At the GGA-PBE level, hexagonal LaCl₃(0001) in P6₃/m, No. 176 (t_film = 8.8 Å) shows a nearest-neighbor distance averaged over all atoms of 2.813 Å, a geometric slab thickness excluding atomic radii of 7.053 Å and a separation of the closest pair of atoms of 2.782 Å.
At the PBE+D3(BJ) level, a 2D form of ZrTiSe₄ in P2/m, No. 10 (layer number N = 1) shows a nearest-neighbor distance averaged over all atoms of 2.591 Å, a thickness between the outermost atoms of 3.213 Å, an a-axis lattice constant of 3.623 Å and a lattice constant b of 6.274 Å.
At the GGA-PBEsol level, a (010) thin film of KO₃Cl (approximately 8 Å thick, with Se on the outermost O sites) shows a nearest-neighbor distance averaged over all atoms of 1.822 Å, a thickness between the outermost atoms of 8.954 Å and a nearest-neighbour distance from a substitution site to the rest of the slab of 2.179 Å.
According to GGA-PBEsol, Co₃Au(111) in Pm3̄m, No. 221 (t_film = 6.3 Å) has a nearest-neighbor distance averaged over all atoms of 2.443 Å, a geometric slab thickness excluding atomic radii of 4.385 Å and a separation of the closest pair of atoms of 2.367 Å.
At the GGA-PBEsol level, NaTl-type LiZn(111) (t_film = 10.5 Å) shows a nearest-neighbor distance averaged over all atoms of 2.560 Å, a geometric slab thickness excluding atomic radii of 9.226 Å and a separation of the closest pair of atoms of 2.536 Å.
According to GGA-PBE, the (010) surface of WMoGe2Si2 in Amm2 (7.0 Å film) has a nearest-neighbor distance averaged over all atoms of 2.558 Å, a geometric slab thickness excluding atomic radii of 5.035 Å and a separation of the closest pair of atoms of 2.515 Å.
According to GGA-PBEsol, In(100) in I4/mmm, No. 139 (t_film = 13.4 Å) has a nearest-neighbor distance averaged over all atoms of 3.231 Å, a geometric slab thickness excluding atomic radii of 11.59 Å and a separation of the closest pair of atoms of 3.226 Å.
According to GGA-PBEsol, HfTiSi₂(112̄0) in R3̄m, No. 166 (t_film = 3.8 Å) has a nearest-neighbor distance averaged over all atoms of 2.506 Å, a geometric slab thickness excluding atomic radii of 2.553 Å and a separation of the closest pair of atoms of 2.475 Å.
According to GGA-PBEsol, the (10-11) surface of C4Si in R-3m (7.1 Å film) has a nearest-neighbor distance averaged over all atoms of 1.544 Å, a geometric slab thickness excluding atomic radii of 7.166 Å and a separation of the closest pair of atoms of 1.322 Å.
According to GGA-PBE, TiPdGe(101̄0) in P6̄2m, No. 189 (t_film = 3.8 Å) has a nearest-neighbor distance averaged over all atoms of 2.574 Å, a geometric slab thickness excluding atomic radii of 2.567 Å and a separation of the closest pair of atoms of 2.531 Å.
According to r²SCAN, WZ InP(112̄0) (t_film = 8.4 Å) has a nearest-neighbor distance averaged over all atoms of 2.517 Å, a geometric slab thickness excluding atomic radii of 6.660 Å and a separation of the closest pair of atoms of 2.493 Å.
According to GGA-PBE, a (100) thin film of NbMo₅ (thickness ≈ 8 Å, indexed as {111} in the underlying cubic cell, W substituted for the outermost Mo) has a nearest-neighbor distance averaged over all atoms of 2.582 Å, a thickness between the outermost atoms of 6.737 Å and a nearest-neighbour distance from a substitution site to the rest of the slab of 2.456 Å.